Rb2Mg2W3O12 [P213] by r2SCAN meta-GGA → formation energy from the elements -2.54 eV atom⁻¹
ScCuSi [Pnma], wavelength: 633, thickness: 10 by DFT (PBE) → metric chroma (C*) 5, solar absorptance of a flat surface 47 %, luminous transmittance T_lum at a film thickness of 10 nm 27 %, photon-energy span of the hyperbolic band 0.00 eV
Zn2InGaO5 [#194] by HSE06 hybrid DFT → magnetic moment 0.00 μB per atom
TlF (thallous fluoride) [#225] by rev-vdW-DF2 → formation energy from the elements -1.75 eV atom⁻¹; vs experimental value: formation enthalpy -326 kJ/mol (NaCl type)
BiAsO4 [I41/a] by r2SCAN meta-GGA → bulk modulus B0 143 GPa
BiSe2 [C2/m] by r2SCAN meta-GGA → volume 30.8 A^3/atom
La6InGa [#123], pair: Ga In by a learned potential, in random cells that it relaxed and DFT didn't → E_ord (MLIP energies, cells relaxed with the MLIP and not DFT) 0.0 meV/atom
IrGaGe [#216], wavelength: 800, thickness: 10 by DFT (PBEsol) → lowest principal plasma energy 6.78 eV, R at 800 nm 81 %, −ε1/ε2 at 800 nm 1.76, lightness L* 76, a* value -2, CIE b* -6
LiBF4 (lithium fluoroborate) [#82] by r2SCAN+rVV10 (remark: without LO-TO splitting) → highest-frequency Γ mode without LO–TO splitting 1048 cm^-1
KTa(BO3)2 [#148] by HSE06, on the structure from r2SCAN → ε∞ (HSE06) 3.02
ScVGeH [#139] by DFT (PBEsol) → phonon-limited electrical resistivity at room temperature in the lowest-resistivity direction 17.45 uOhm cm, ratio of the resistivity along the least conductive direction to that along the most conductive 3.02, phonon-limited electrical resistivity at 77 K from the Ziman formula 2.29 uOhm cm, phonon-limited TCR at room temperature 0.40 % per K, Drude transport lifetime τtr at room temperature 15.1 fs, PBEsol plasma energy 3.80 eV
Li2NiRu3Si2 [#160] by r2SCAN meta-GGA → ρ_calc 7.74 g/cc, cohesive energy per atom 4.91 eV atom⁻¹, D(EF) 0.784 per eV per atom
AuGaS2 [C222] by DFT (PBE) → formation energy from the elements -0.35 eV atom⁻¹
Rh2BH [#194] by linear response in PBEsol → λe-ph 0.41
Ru3Rh3Ge8 [#82] by r2SCAN meta-GGA → ρ_calc 8.96 g/cc, signed distance to the hull of all other phases (positive above) 36 meV/atom, cohesive energy per atom 5.11 eV atom⁻¹, D(EF) 0.45 per eV per atom
SrCuSn2Ge [I4mm] by isotropic Eliashberg theory in PBEsol → superconducting transition temperature from isotropic Eliashberg theory 0.0 K
Na2Bi5 [#127] by r2SCAN+rVV10 → current spin polarization P (majority minus minority) 0.0 %, r.m.s. velocity on the Fermi surface 12.17 10⁵ m/s, ωp,min over all directions 6.25 eV, ρλ product 11.7 10⁻¹⁶ Ω m², resistivity–mean free path product along the most favorable axis 8.2 10⁻¹⁶ Ω m², ρλ along the worst axis 14.9 10⁻¹⁶ Ω m²
TiGeO3 [#148] by r2SCAN meta-GGA → formation energy from the elements -2.45 eV atom⁻¹
NaBaC8 [#47] by r2SCAN+rVV10 → volume 11.4 A^3/atom
Sc3ReC4 [#71], wavelength: 633, thickness: 10 by PBE, for the best-conducting or the mean polarisation → lowest plasmon excitation energy (polarization-averaged or polarized along the best-conducting direction) 21.46 eV
TiIrGa [#62] by DFT (PBE) → magnetic moment 0.00 μB per atom
SrPdAl2 [#63] by r2SCAN meta-GGA → computed band gap 0.00 eV
Y4PdIn12 [#229] by PBEsol, quasi-harmonic to first order → PBEsol coefficient of linear thermal expansion (CLTE) at room temperature, averaged over the three axes 16.2 10⁻⁶/K, DFT-PBEsol average linear TEC in the range 300–1000 K 16.6 10⁻⁶/K, thermodynamic Gruneisen parameter γth from PBEsol at room temperature 1.91, αV BT (300 K, PBEsol) 3.32 MPa/K
CdZnGe2O6 [#146] by DD-RSH-CAM with spin-orbit coupling → computed band gap 5.08 eV
ZrGeTe3Se [C2/m] by r2SCAN+rVV10 → ρ_calc 5.97 g/cc, cohesive energy per atom 4.06 eV atom⁻¹, D(EF) 0.022 per eV per atom
YPb3 [#221] by r2SCAN, from the optical spectrum → conduction-electron plasma energy 6.99 eV
NaMgNbO4 [#143] by r2SCAN meta-GGA → formation energy from the elements -2.76 eV atom⁻¹
RbKPdC2 [#156] by r2SCAN meta-GGA → magnetic moment 0.00 μB per atom
K2NaCu3P2 [#166] by r2SCAN, without spin-orbit coupling → CBM effective mass 0.45 m_e
Cs2LiInF6 [#225] by r2SCAN meta-GGA (remark: without LO-TO splitting) → highest-frequency Γ mode without LO–TO splitting 455 cm^-1
ScMo2GaB4 [#187] by anisotropic Eliashberg theory in PBEsol → superconducting transition temperature from anisotropic Eliashberg theory 0.0 K
Nb3SeI7 [#156] by r2SCAN+D4 → volume 31.8 A^3/atom